First-principles data

- rhombohedral MgPbBaN6Ge6O6 (space group R3, rhombohedral): DFT-HSE06 mixing energy relative to Ba2MgN6Ge6O6 and Pb2MgN6Ge6O6 in the R-3 structure 3.962 meV atom⁻¹